{"compound": "SiO2/Si0.75Ge0.25(001) stack with the Si0.75Ge0.25 coherently strained to silicon", "system": "O atom (bonded to 2 Si at 1.65 to 1.66 Å with an angle of 147°; 2.5 Å from the defect's centre; 1.2 Å into the amorphous SiO2 from the interface) at a Si dangling bond (backed by two Si and one Ge, a model of the Pb1 centre) with added OH (charge 0; 0.2 Å into the amorphous SiO2 from the interface) in a stack", "method": "HSE06 ΔSCF", "remark": "atoms' shifts narrowly missed their lab check; one small model of the interface; the alloy is an ordered stand-in", "oxygen 1s binding energy minus its average over the interior of the amorphous SiO2 lacking the defect [eV]": -0.26}
{"compound": "2H-aluminum nitride", "system": "Hf-Ti pair (Hf(Al)–Ti(Al)), charge +1, spin 1/2, about Cs symmetry, nucleus: Ti with 4 N at 1.94 to 2.08 Å, part of the defect and with the most spin", "method": "HSE06", "remark": "transition-metal guests' couplings missed their lab check; the orbital term is left out, and may be large", "⁴⁷Ti anisotropic hyperfine coupling b (A∥ = a + 2b) [MHz]": 14.6}
{"compound": "isolated Mo adatom on Ag(111) under 1.5% biaxial tensile strain", "method": "r²SCAN+rVV10", "shortest interatomic distance to Ag at the equilibrium adsorption site (lowest in energy) [Å]": 2.83, "perpendicular height over the clean surface's highest atom, in the most favorable site [Å]": 2.21, "q_Bader at the most stable adsorption site [e]": 0.36, "adatom local spin magnetic moment, magnitude, by Hirshfeld analysis at the energetically most favourable site [Bohr magnetons]": 4.67, "E_hcp − E_fcc [eV]": 0.010}
{"compound": "non-crystalline In–Ga–Zn oxide with [In]:[Ga]:[Zn] = 1:3:2", "system": "Ga atom (bonded to 4 O; 3.70 Å from the defect) at an O vacancy (charge +2; the missing O was bonded to 1 In, 1 Ga and 2 Zn; nearest metals Ga at 1.9 Å, Zn at 2.3 Å, Zn at 2.3 Å, In at 2.8 Å and Zn at 3.4 Å)", "method": "r2SCAN", "remark": "not checked against measurements; a learned potential made the glass; without the cell's charged background, about 0.2 eV higher per unit of positive charge; with the core hole its sign may differ", "initial-state Ga 1s binding energy relative to the average for gallium in the defect-free film [eV]": 0.45, "ΔE_B(Ga 1s, initial state) with respect to the same site in the defect-free cell [eV]": 0.46}
{"compound": "zinc-blende SiC (3C, F-43m) with 6.25% Be substitution on the Si sublattice (3.0×10²¹ dopants/cm³)", "system": "neutral impurities periodically arranged on sites of -43m symmetry, undoped crystal's r2SCAN cell dimensions, no spin-orbit interaction", "method": "LAK on r²SCAN geometries", "remark": "not checked against measurements; another form is close in energy, and other methods may prefer it", "host-core-aligned shift of the valence band maximum (VBM) with doping [eV]": 0.354, "Bloch spectral weight of the VB edge [%]": 82, "Be character of the VBM [%]": 4.7, "valence band edge spin splitting (minority minus majority) [eV]": 0.076, "ΔE_C on doping (host-core aligned) [eV]": 0.311, "unfolded spectral weight of the conduction band minimum [%]": 99}
{"compound": "gas-phase reaction InCl2(OAc) → InCl2 + OAc", "method": "a collision-limit estimate on CCSD(T)//PBE0-D3(BJ)", "remark": "not checked against measurements; the program warned about an electronic state", "upper bound on log10(k∞/s⁻¹) at 200 °C": -24.6, "upper bound on log10(k∞/s⁻¹) at 300 °C": -16.9, "upper bound on log10(k∞/s⁻¹) at 400 °C": -11.4}
{"compound": "CO2* → CO* + O* on Mo(321) at a CO precoverage of 9.0 nm⁻²", "system": "1.11 nm² surface supercell", "method": "harmonic transition-state theory on r²SCAN+rVV10//rev-vdW-DF2", "remark": "the same calculation in rev-vdW-DF2 missed its lab check on clean surfaces' barriers; the layer rearranges into a higher form than its reference, and a lower one may exist; the layer has a lower arrangement that the search missed; the barrier may be far too high, as the path may not begin at the reactant's lowest pose; the search may have missed a lower arrangement of the layer", "log₁₀ of the forward rate constant k_f (s⁻¹) at 200 °C": 7.0, "log₁₀ of the forward rate constant k_f (s⁻¹) at 300 °C": 8.2, "log₁₀ of the forward rate constant k_f (s⁻¹) at 400 °C": 9.1}
{"compound": "sapphire (alumina)", "system": "Hf-H pair (Hf(Al)–H(i)), total spin moment of 1 μB in the +1 charge state and 0 μB in the 0 charge state", "method": "HSE06", "remark": "one charge is never the lowest (negative U)", "trap level E_t − E_v (+/0) [eV]": 3.16, "donor ionization energy (+/0) [eV]": 4.95}
{"compound": "Be-doped polar orthorhombic ZrO2 (Pca2₁) with Be on 3.12% of cation sites and charge-compensating vacancies on 1.56% of O sites", "system": "lattice-matched to the polar phase's (001) plane under 0% biaxial strain, own minimum-energy orientation, cation disorder from a single Zr31BeO63 SQS", "method": "r²SCAN+rVV10", "Bader charge of Be (average) [e]": 1.76, "Bader charge of Zr (average) [e]": 2.69, "Bader charge of O (average) [e]": -1.35}
{"compound": "CH_Se substitutional complex in monolayer 1T-HfSe2 without substrate", "method": "HSE06", "remark": "depends on the cell's size; a charge is only barely stable; such values missed their lab check", "trap level E_t − E_v (+/0) [eV]": 0.13, "donor ionization energy (+/0) [eV]": 1.24, "CTL (+1/0) w.r.t. vacuum [eV]": -6.01}
{"compound": "MgCp2 adsorbed on aminated monoclinic HfO2(001), with 3.8 bridging NH2 and 3.8 bridging OH per nm²", "system": "molecular adsorbate, areal density 0.95 nm⁻²", "method": "r²SCAN+rVV10", "remark": "partly dissociated, with a bond stretched by over 18%; the surface is metastable, as it has a lower form", "adsorption-induced deformation energy of the surface [eV]": 0.38, "adsorbate preparation energy [eV]": 1.48, "interaction energy (E_int) of the distorted fragments, adsorbate and surface [eV]": -2.89, "nonlocal correlation contribution to the adsorption energy (dispersion) [eV]": -0.72}
{"compound": "A-type lanthanum oxide", "system": "Si-H pair (Si(La)–H(i)), charge 0, atom: Si with 4 O at 1.65 to 1.68 Å, part of the defect", "method": "r2SCAN", "ground-state q_Bader(Si) [e]": 3.15}
{"compound": "thermal ALD of NiAl on Al/Ni-terminated NiAl(110) from Ni(iPr-amd)2, then AlH3(N(CH3)3)", "system": "doses: 10 Pa for 2 s then 100 Pa for 10 s, with 5 s purges, iPr-amd: N,N'-diisopropylacetamidinate", "method": "a mean-field microkinetic model on r²SCAN+rVV10//rev-vdW-DF2 (worse than guessing on published processes)", "remark": "this model missed its lab check; the precursor already loosens a ligand as it lands; the model has no sink for the precursor's carbon, so any that stays limits growth; the cycles deposit an excess of the co-reactant's metal, off the film's composition, with solid AlN favoured; the co-reactant alone keeps depositing its own metal", "net Al GPC at 300 °C [atoms/nm²]": 92000, "net Ni GPC at 300 °C [atoms/nm²]": 0.46, "net Al GPC at 400 °C [atoms/nm²]": 3.8e+06, "net Ni GPC at 400 °C [atoms/nm²]": 1.8}
{"compound": "non-crystalline In–Ga–Zn oxide with [In]:[Ga]:[Zn] = 1:3:6", "system": "Zn atom (bonded to 4 O; 3.69 Å from the defect) at an O vacancy holding one H (charge +1; as H on metal; the missing O was bonded to 1 In, 1 Ga and 2 Zn; nearest metals Zn at 1.9 Å, Zn at 2.0 Å, Ga at 2.4 Å, In at 2.4 Å and Zn at 2.9 Å)", "method": "HSE06 on r²SCAN geometries", "remark": "such values missed their lab check; a learned potential made the glass", "C_Q (e²qQ/h) of ⁶⁷Zn [MHz]": 20.3}
{"compound": "non-crystalline In–Ga–Zn oxide with [In]:[Ga]:[Zn] = 3:2:1", "system": "O atom (bonded to 3 In and 1 Ga; 1.80 Å from the defect) at interstitial H (charge +1; as a hydroxyl; nearest metals Ga at 2.5 Å, In at 2.6 Å, In at 2.7 Å, In at 2.8 Å and In at 2.8 Å)", "method": "LAK on r²SCAN geometries", "remark": "such values missed their lab check; a learned potential made the glass", "¹⁷O quadrupolar coupling constant C_Q [MHz]": 3.05}
{"compound": "reaction 3 WO2Cl2(g) + 4 CO(g) → W(s) + 2 WOCl3(g) + 4 CO2(g)", "method": "rev-vdW-DF2", "remark": "this method missed its lab check, putting depositions too far uphill", "electronic contribution to the reaction energy [eV]": -1.18, "Gibbs free energy of reaction at 200 °C and 1 bar partial pressure of each gas [eV]": -0.05, "Gibbs free energy of reaction at 300 °C and 1 bar partial pressure of each gas [eV]": 0.13, "Gibbs free energy of reaction at 400 °C and 1 bar partial pressure of each gas [eV]": 0.31}
{"compound": "amorphous In2O3", "system": "In atom (bonded to 6 O; 3.53 Å from the defect) at an O vacancy (charge +2; the missing O was bonded to 3 In; nearest metals In at 2.2 Å, In at 2.4 Å, In at 2.6 Å, In at 3.0 Å and In at 3.4 Å)", "method": "HSE06 on r²SCAN geometries", "remark": "such values missed their lab check, which had only other elements; a learned potential made the glass", "indium-115 quadrupolar coupling C_Q [MHz]": -185}
{"compound": "monoclinic gallium oxide", "system": "Se substituting for O (Se(O)), O site type: 4 × Ga at mean 2.01 Å, spin polarization 0 μB at q = +4 and 1 μB at q = +3, metastable minimum used for q = +3", "method": "r2SCAN", "remark": "it has rearranged away from the named sites; one charge is never the lowest (negative U); an unsure charge correction; this method missed its lab check", "trap level E_t − E_v (4+/3+) [eV]": 1.28, "trap depth E_c − E_t (4+/3+) [eV]": 1.74}
{"compound": "non-crystalline In–Ga–Zn oxide with [In]:[Ga]:[Zn] = 3:1:1", "system": "O atom (neighbours Ga at 1.90 Å (which has 5 O), In at 2.17 Å (6 O), In at 2.23 Å (4 O), In at 2.41 Å (5 O); 2.73 Å from the defect) at interstitial H (charge -1; as H on metal; nearest metals Zn at 1.7 Å, In at 1.8 Å, Zn at 2.8 Å, Ga at 3.1 Å and In at 3.2 Å)", "method": "r²SCAN ΔSCF", "remark": "not checked against measurements; a learned potential made the glass; usually not the lowest form at this charge; without the cell's charged background, about 0.2 eV higher per unit of positive charge", "ΔBE(O 1s) relative to the O mean in the defect-free film [eV]": -0.04}
{"compound": "alpha-quartz GeO2", "space_group": "P3121", "system": "Mg on Ge's site, charge +2, spin 2, about C1 symmetry, nucleus: Ge with 4 O at 1.74 to 1.80 Å, 1.8 Å from the atom with the most spin", "method": "r²SCAN on HSE06 geometries", "remark": "a lower, rearranged state exists; the ground state is unsure; the isotropic part lacks core polarization", "isotropic ⁷³Ge hyperfine constant [MHz]": 6.57, "anisotropic ⁷³Ge hyperfine coupling constant b (A∥ = a + 2b) [MHz]": 0.05}
{"compound": "SiH2I2 adsorbate on the NiSi(111) slab with mixed Ni–Si termination and a pre-existing I adlayer of 5.2 atoms/nm²", "system": "1.16 nm² surface supercell", "method": "RPBE//rev-vdW-DF2", "remark": "the same calculation in rev-vdW-DF2 missed its lab check on clean surfaces; it may split as it lands; an adsorbed state may be short-lived; it binds differently on the clean surface", "ΔΔE_ads vs. clean surface (positive = weaker binding) [eV]": 0.07}
{"compound": "α-phase AlF3(11-20)", "system": "top Al atom (originally bonded to 5 F) carrying 1 C2H5 (the surface has 1 F fewer), surface unit cell of 1.39 nm²", "method": "r²SCAN+rVV10", "Al Bader charge [e]": 2.55, "total ligand charge from Bader analysis [e]": -0.70, "outward movement of the Al atom [Å]": 0.07, "minimum Al-surface bond length [Å]": 1.79, "number of remaining Al–surface bonds": 4}
{"compound": "GaN(10-10) carrying 8.1 × 10¹⁴ HCl cm⁻² on a termination of one NH2 per top Ga and one H per top N", "system": "reaction HCl(g) → HCl(surface, split or whole), surface unit cell of 0.99 nm²", "method": "RPBE//r²SCAN+rVV10", "remark": "not checked against measurements", "mean energy of reaction for building up this coverage from zero [eV]": -1.06, "coverage-averaged reaction energy, 6.1 nm⁻² → this coverage [eV]": -1.54}
{"compound": "zincblende gallium phosphide", "space_group": "F-43m, No. 216", "system": "Si substituting for P (Si(P)), total spin moment of 1 μB in the 0 charge state and 0 μB in the -1 charge state", "experimental value": "GaP (F-43m): defect level above the valence band = 0.21 eV (for Si, acceptor); GaP (zincblende, F-43m): defect level above the valence band = 0.21 eV (for Si, shallow acceptor, P site)", "method": "HSE06", "acceptor ionization energy (0/-) [eV]": 0.19, "trap depth E_c − E_t (0/-) [eV]": 2.06}
{"compound": "polar Pca2_1 ZrO2(111) slab between the (0001) faces of two ruthenium electrodes shorted together", "system": "6 cation planes thick, hcp Ru strained to fit the film, abrupt single-domain model, polarization counted from cubic fluorite, with 1/2 O added and 1/2 H added for each outermost cation at its top interface, polarized away from the top interface", "method": "PBEsol with a finer k-mesh on r²SCAN+rVV10 geometries", "remark": "not checked against measurements; includes any change in the interface's reconstruction", "energy change from the stoichiometric interface relative to O2 and H2 at 0 K, uncorrected [eV per OH added]": -2.66}
{"compound": "amorphous Ga-Zn oxide (Ga:Zn = 1:5)", "system": "O atom (bonded to 4 Zn; 3.85 Å from the defect) at interstitial H (charge -1; as a hydroxyl; nearest metals Ga at 2.3 Å, Zn at 2.6 Å, Zn at 2.7 Å, Ga at 2.7 Å and Ga at 3.4 Å)", "method": "r2SCAN", "remark": "such values missed their lab check; a learned potential made the glass; metals trap two of the electrons, and in HSE06 such forms are almost never as stable as charge +1", "¹⁷O quadrupolar coupling constant C_Q [MHz]": -2.51, "η_Q": 0.85}
{"compound": "atomic H on the Si/Ti-terminated TiSi(210) surface", "system": "axes b < c < a, 1.0 H atoms/nm², most stable site", "method": "BEEF-vdW on rescaled rev-vdW-DF2 geometries", "remark": "the same calculation in rev-vdW-DF2 missed its lab check on pure metals", "adsorption energy of H relative to ½ H2(g) (negative = exothermic) [eV]": -0.09}
{"compound": "otherwise clean AlAs(110)", "system": "reaction CH3* → CH2* + H* (decomposition of an adsorbed fragment; the group's H moves to a surface Al atom that is two bonds from its site, and its C atom bonds to a surface As atom that is bonded to its site) at two bonded surface atoms (Al-CH3 and As-H), 1.36 nm² cell", "method": "r²SCAN+rVV10", "remark": "its k-points omit Γ, so the gap may be too wide", "E_HOMO − E_vac of the slab before the reaction step [eV]": -5.70, "lowest unoccupied orbital energy of the unreacted slab on the vacuum scale [eV]": -3.81}
{"compound": "a-GeSe", "system": "reaction Ge-Ge + HCl → Ge-Cl + H-Ge of one molecule with one Ge-Ge bond, at one 2.52 Å bond picked as typical, with the attacked Ge bonded to 4 Ge, and the leaving Ge to 2 Se and 2 Ge at angles of 85°, 114° and 120° to the bond", "method": "r²SCAN+rVV10", "remark": "barely checked against measurements; a learned potential made the glass; other bonds change too; probably about 0.2 eV too low, to judge by coupled cluster on molecules", "transition state energy E_TS (referenced to the free gas and pristine glass) [eV]": 1.88, "ΔE‡ relative to the molecule's lowest minimum beside the bond [eV]": 1.34}
{"compound": "pre-reactive complex for the protonolysis reaction RuF5 + CH3CH2OH → Ru(CH3CH2O)F4 + HF in the gas phase", "system": "total spin 3/2", "method": "PBE0-D3(BJ)//ωB97X-D3(BJ)", "remark": "not checked against measurements", "enthalpy at 298 K with respect to the infinitely separated reactants [kJ/mol]": -160.4}
{"compound": "amorphous In-Ga-Zn oxide (In:Ga:Zn = 2:1:3)", "system": "O atom (bonded to 4 Zn; 3.35 Å from the defect) at an O vacancy holding one H (charge +1; as H on metal; the missing O was bonded to 3 In and 1 Zn; nearest metals In at 2.0 Å, In at 2.1 Å, Zn at 2.5 Å, In at 2.6 Å and Zn at 3.2 Å)", "method": "r2SCAN", "remark": "not checked against measurements; a learned potential made the glass; without the cell's charged background, about 0.2 eV higher per unit of positive charge; with the core hole its sign may differ", "initial-state O 1s binding energy relative to the average for oxygen in the defect-free film [eV]": 0.01, "ΔE_B(O 1s, initial state) with respect to the same site in the defect-free cell [eV]": 0.06}
{"compound": "diffusion of the interstitial N along the coincidence interface of Si-terminated NiSi2(111) with Si-terminated 3C-SiC(111)", "system": "coincidence-site match of 9:13 surface cells, θ = 13.9°, SiC strain 2.9%, 2.9%", "method": "PBEsol", "remark": "the same calculation in r2SCAN missed its lab check; an idealized interface", "energy of the defect at the boundary minus that of the same defect in bulk NiSi2 [eV]": -1.73}